First-principles data

## hydroxylated monoclinic ZrO$_2$(001), with 7.5 bridging OH per nm², reaction O-Zr(NMe2)3* + H2O → O-Zr(NMe2)2(OH)* + HNMe2 (co-reactant's ligand exchange; following O-H* + Zr(NMe2)4 → O-Zr(NMe2)3* + HNMe2; the grafted Zr is bonded to two O and one OH of the surface), 1.07 nm² surface cell
rev-vdW-DF2//r2SCAN+rVV10 results
remark: r2SCAN+rVV10 missed its lab check on barriers; a higher saddle may lie on the way; a lower path may exist; the barrier may be largely the molecule's release from another site; the path ends above the lowest product, and the step's own rise may be far lower
effective barrier with desorption included (largest climb from any state to a later one along the reaction path): 0.87 eV

## bare (001) face of tetragonal-phase SrTiO$_3$, terminated by a TiO$_2$ plane, etch step *Ti + *OH + HF(g) → *Ti-F + H2O(g) (HF turning OH into H2O, with its F going to Ti; once the site has reacted with 1 HF), surface unit cell of 1.21 nm²
r2SCAN+rVV10 results
remark: not checked against measurements; a higher saddle may lie on the way; no saddle was found; the barrier from the intact adsorbed state is unknown
overall activation energy with desorption included, taken as the largest climb from any state to a later one: 0.55 eV

## six-coordinate site of α-AlF$_3$(01$\bar{1}$2), ligand transfer F* + AlCl(CH3)2 → CH3* + AlFCl(CH3), which hands CH3 to a top Al atom (originally bonded to 6 F; already with 1 CH3 in place of as many F), surface unit cell of 1.92 nm²
r2SCAN+rVV10 results
remark: this method missed its lab check on barriers; a lower path may exist; the product has a lower form
overall activation energy with desorption included, taken as the largest climb from any state to a later one: 4.36 eV

## carbon in-diffusion at W(100), θ_C = 1.2 atoms/nm², lowest surface minimum → lowest subsurface minimum ≤ 2.15 Å deep
BEEF-vdW on rescaled rev-vdW-DF2 geometries results
remark: the same calculation in rev-vdW-DF2 missed its lab check
overall barrier height excluding zero-point energy: 2.69 eV

## outward diffusion of O at the Si/Ti-terminated C54-TiSi2(131) surface, axes a < b < c, 1.4 O atoms/nm², from its most stable site up to 2.15 Å deep to that on the surface
RPBE on rescaled rev-vdW-DF2 geometries results
remark: not checked against measurements; run without spin, though it may be magnetic
overall barrier height excluding zero-point energy: 0.10 eV

## B diffusing outward at the Al-terminated γ-phase TiAl(110) surface, indices of the four-atom cell, 1.5 B atoms/nm², from its most stable site 2.15 to 5 Å deep to that up to 2.15 Å deep
BEEF-vdW on rescaled rev-vdW-DF2 geometries results
remark: not checked against measurements; a whole plane shifted sideways, so it may depend on the slab's size
overall barrier height excluding zero-point energy: 1.98 eV

## fluorinated monoclinic HfO2(-111), with 18.3 F per nm², ligand transfer F* + TiCl4 → Cl* + TiFCl3, which hands Cl to a top Hf atom (originally bonded to 5 F and 3 O; already with 2 Cl in place of as many F; already 2.8 Å from its original site), 1.31 nm² cell
HSE06-D3(BJ)//r2SCAN+rVV10 results
remark: r2SCAN+rVV10 missed its lab check on barriers; a higher saddle may lie on the way; a ligand has nearly transferred in the adsorbed state; a lower path may exist; a more strongly bound state lies off this path; includes a rearrangement after desorption; the barrier may be largely the molecule's release from another site; the starting surface has a lower form; the surface is metastable, as it has a lower form
overall activation energy with desorption included, taken as the largest climb from any state to a later one: 1.54 eV

## TaN(0001) (θ phase), NH-terminated with every next-layer N site filled by NH, reaction N-TaCl4* + H → N-TaCl3* + HCl (ligand's removal by a hydrogen atom; following N-H* + TaCl5 → N-TaCl4* + HCl; the grafted Ta is bonded to one N of the surface), surface cell area 0.89 nm²
rev-vdW-DF2//r2SCAN+rVV10 results
remark: not checked against measurements; a structure isn't fully relaxed; its electronic state is in doubt
overall reaction barrier, maximum energy rise from any state to a subsequent state, including product desorption: 0.53 eV

## nitrogen in-diffusion at the ferromagnetic nickel(111) surface, θ_N = 2.1 atoms/nm², lowest surface minimum → lowest subsurface minimum ≤ 2.15 Å deep
r2SCAN+rVV10 on rescaled rev-vdW-DF2 geometries results
remark: the same calculation in rev-vdW-DF2 missed its lab check
overall barrier height excluding zero-point energy: 1.25 eV

## H-passivated Si(100)-(2×1), each dimer atom bonded to one H, reaction Si-H* + NiCp2 → Si-Ni(C5H5)* + CpH (ligand exchange on a hydrogen-ended surface), surface cell area 1.18 nm²
RPBE//r2SCAN+rVV10 results
remark: not checked against measurements; a spin crossing wasn't calculated; includes a rearrangement after desorption; its electronic state is in doubt
overall reaction barrier, maximum energy rise from any state to a subsequent state, including product desorption: 1.38 eV

## outward diffusion of B at the Si-terminated MnP-type RhSi(011) surface, axes b < a < c, 1.3 B atoms/nm², from its most stable site 2.15 to 4.3 Å deep to that up to 2.15 Å deep
r2SCAN+rVV10 on rescaled rev-vdW-DF2 geometries results
remark: not checked against measurements
overall barrier height excluding zero-point energy: 1.16 eV

## inward diffusion of N at the Al-terminated Al3Ti(110) surface, the most weakly bound atom of an adsorbed layer of 5.7 N atoms/nm² (4 per cell), with the others left on the surface, from its most stable site on the surface to that up to 2.15 Å deep
BEEF-vdW on rescaled rev-vdW-DF2 geometries results
remark: not checked against measurements
overall barrier height excluding zero-point energy: 0.42 eV

## CaF$_2$(111) slab, ligand transfer F* + HCl → Cl* + HF, which hands Cl to a top Ca atom (originally bonded to 7 F), surface unit cell of 1.52 nm²
ωB97M-V//r2SCAN+rVV10 results
remark: r2SCAN+rVV10 missed its lab check on barriers; a higher saddle may lie on the way; a more strongly bound state lies off this path
overall activation energy with desorption included, taken as the largest climb from any state to a later one: 0.36 eV

## α-cristobalite SiO$_2$ cut along the (101) plane and hydroxylated to 4.9 Q³ Si–OH groups per nm², etch step (*O)3SiCl + HCl(g) + H2O(g) → (*O)2SiCl2 + *OH + H2O(g) (HCl breaking the Si-O back bond, with H2O as the proton's relay), 1.63 nm² supercell
r2SCAN+rVV10 results
remark: this method missed its lab check on barriers; a better way to the gas may need less; a higher saddle may lie on the way; a lower path may exist; a proton is already shared or passed in the adsorbed state
effective barrier (largest energy rise from an earlier to a later state along the pathway, including desorption): 2.32 eV

## nitrogen in-diffusion at Cu(100), adsorbed nitrogen at 5.1 atoms per nm² (3 per cell), only the most loosely bound atom leaving the adlayer, from its most favorable surface site to its most favorable site at most 2.15 Å below the surface
BEEF-vdW on rescaled rev-vdW-DF2 geometries results
remark: not checked against measurements; metastable, as a structure with two adatoms bonded lies lower
overall barrier height excluding zero-point energy: 1.31 eV

## F migration toward the Si-terminated (021) face of ZrSi$_2$ from below, b > a > c, F adlayer at 4.9 atoms nm⁻², 3 per cell, its weakest-bound atom from the most stable site 2.58–5.16 Å deep to the most stable site no deeper than 2.58 Å, other adatoms left on the surface
BEEF-vdW on rescaled rev-vdW-DF2 geometries results
remark: not checked against measurements; the saddle leads to a state with another adatom moved
overall barrier height excluding zero-point energy: 0.45 eV

## F diffusion toward the bulk at the Mo/Si-terminated (110) face of MoSi$_2$ in its tetragonal form, 1.9 F atoms/nm², from the most stable surface site to the most stable site 2.15–4.3 Å below the surface
rev-vdW-DF2 results
remark: not checked against measurements; the saddle leads to a state with a displaced host atom
overall barrier height excluding zero-point energy: 5.42 eV

## inward diffusion of O at the Co/Si-terminated CoSi2(110) surface, the most weakly bound atom of an adsorbed layer of 9.9 O atoms/nm² (8 per cell), with the others left on the surface, from its most stable site up to 2.15 Å deep to that 2.15 to 4.3 Å deep
BEEF-vdW on rescaled rev-vdW-DF2 geometries results
remark: not checked against measurements; metastable, as a structure with a displaced host atom lies lower
overall barrier height excluding zero-point energy: 2.17 eV

## HfF$_4$(100) slab, ligand transfer F* + SiCl3(CH3) → Cl* + SiFCl2(CH3), which hands Cl to a top Hf atom (originally bonded to 6 F), surface unit cell of 1.52 nm²
ωB97M-V//r2SCAN+rVV10 results
remark: r2SCAN+rVV10 missed its lab check on barriers; a more strongly bound state lies off this path
overall activation energy with desorption included, taken as the largest climb from any state to a later one: 0.87 eV

## β-ZrF4(-111), ligand transfer F* + SOCl2 → Cl* + SOFCl, which hands Cl to a top Zr atom (originally bonded to 6 F), 1.80 nm² cell
rev-vdW-DF2//r2SCAN+rVV10 results
remark: r2SCAN+rVV10 missed its lab check on barriers; includes a rearrangement after desorption; the barrier may be largely the molecule's release from another site
overall activation energy with desorption included, taken as the largest climb from any state to a later one: 1.34 eV

## outward N diffusion at TiSi(210) (Si/Ti termination), axes b < c < a, the most weakly bound atom of an adsorbed layer of 10.3 N atoms/nm² (10 per cell), with the others left on the surface, from its most stable site 2.15 to 4.3 Å deep to that up to 2.15 Å deep
r2SCAN+rVV10 on rescaled rev-vdW-DF2 geometries results
remark: not checked against measurements; the layer reconstructs the surface, and other reconstructions may be lower
overall barrier height excluding zero-point energy: 1.21 eV

## LaF$_3$(0001) slab, ligand transfer F* + MoO2Cl2 → Cl* + MoO2FCl, which hands Cl to a top La atom (originally bonded to 9 F), surface unit cell of 1.33 nm²
r2SCAN+rVV10 results
remark: this method missed its lab check on barriers; a higher saddle may lie on the way; a lower path may exist; a more strongly bound state lies off this path; other bonds change too
overall activation energy with desorption included, taken as the largest climb from any state to a later one: 1.33 eV

## (010) surface of fluorinated β-Ga$_2$O$_3$, 11.6 F atoms/nm², ligand transfer F* + Al(CH3)3 → CH3* + AlF(CH3)2, which hands CH3 to a top Ga atom (originally bonded to 3 F and 2 O), surface unit cell of 1.37 nm²
rev-vdW-DF2//r2SCAN+rVV10 results
remark: r2SCAN+rVV10 missed its lab check on barriers; a bond has opened before the start, over an unknown barrier; a more strongly bound state lies off this path; the saddle may be that of another motion; the surface is metastable, as it has a lower form
overall activation energy with desorption included, taken as the largest climb from any state to a later one: 1.26 eV

## C in-diffusion at Sc-terminated ScSi(010), axes c < a < b, 1.7 C atoms/nm², from its most stable site up to 2.15 Å deep to that 2.15 to 4.3 Å deep
RPBE on rescaled rev-vdW-DF2 geometries results
remark: not checked against measurements; a host atom moved far off its site
overall barrier height excluding zero-point energy: 1.51 eV

## O migration toward the interior of NiSi at its Ni/Si-terminated (010) facet, axes b < a < c, the most weakly bound atom of an adsorbed layer of 10.4 O atoms/nm² (6 per cell), with the others left on the surface, from its most stable site on the surface to that up to 2.15 Å deep
r2SCAN+rVV10 on rescaled rev-vdW-DF2 geometries results
remark: not checked against measurements; a whole plane shifted sideways, so it may depend on the slab's size
overall barrier height excluding zero-point energy: 2.61 eV

## outward diffusion of O at the Ni-terminated δ-Ni2Si(100) surface, axes b < a < c, 1.9 O atoms/nm², from its most stable site up to 2.15 Å deep to that on the surface
RPBE on rescaled rev-vdW-DF2 geometries results
remark: not checked against measurements; a whole plane shifted sideways, so it may depend on the slab's size
overall barrier height excluding zero-point energy: 0.24 eV

## ZnF2(110), ligand transfer F* + HCOOH → HCOO* + HF, which hands HCOO to a top Zn atom (originally bonded to 5 F), 1.65 nm² cell
RPBE//r2SCAN+rVV10 results
remark: r2SCAN+rVV10 missed its lab check on barriers; the product has a lower form
overall activation energy with desorption included, taken as the largest climb from any state to a later one: 1.15 eV

## Ge(001) surface with a 2×1 surface unit cell and H termination, reaction GeH3(g) + H* → GeH4(g) (abstraction by a radical) at a surface Sn atom next to Ge, surface cell area 2.56 nm²
rev-vdW-DF2//r2SCAN+rVV10 results
remark: r2SCAN+rVV10 missed its lab check on barriers; no saddle was found
overall reaction barrier, maximum energy rise from any state to a subsequent state, including product desorption: 0.14 eV

## N out-diffusion at the stepped Mo(321) surface, weakest-bound N_ads of 6 per cell (10.8 atoms nm⁻²), starting 2.15–4.3 Å below the surface and ending in the first 2.15 Å below it, both at minimum-energy sites, coadsorbates staying on the surface
BEEF-vdW on rescaled rev-vdW-DF2 geometries results
remark: not checked against measurements; a whole plane shifted sideways, so it may depend on the slab's size
overall barrier height excluding zero-point energy: 1.23 eV

## amorphous AlOF, ligand transfer F* + SiHCl(CH3)2 → Cl* + SiHF(CH3)2, which hands Cl to a top Al atom (originally bonded to 4 F and 2 O), 1.39 nm² cell
rev-vdW-DF2//r2SCAN+rVV10 results
remark: r2SCAN+rVV10 missed its lab check on barriers; a more strongly bound state lies off this path; one site of one small amorphous model; the starting site has a lower form
overall activation energy with desorption included, taken as the largest climb from any state to a later one: 1.16 eV

## outward diffusion of B at the TiN(100) surface, 1.4 at./nm² of B, subsurface-to-surface migration between the most stable sites, starting depth up to 2.15 Å
BEEF-vdW on rescaled rev-vdW-DF2 geometries results
remark: not checked against measurements; magnetic, but relaxed without spin; the highest saddle may be that of a move along the surface; the saddle leads to a state with a displaced host atom
overall barrier height excluding zero-point energy: 0.39 eV

## fluorinated α-Al$_2$O$_3$(0001) with 10.2×10¹⁴ F/cm², ligand transfer F* + Sn(acac)2 → acac* + SnF(acac), which hands acac to a top Al atom (originally bonded to 2 O and 2 F), surface unit cell of 1.37 nm²
HSE06-D3(BJ)//r2SCAN+rVV10 results
remark: r2SCAN+rVV10 missed its lab check on barriers; a lower path may exist; a more strongly bound state lies off this path; the saddle covers only part of the step; the saddle may be that of another motion; the starting site has a lower form
overall activation energy with desorption included, taken as the largest climb from any state to a later one: 0.97 eV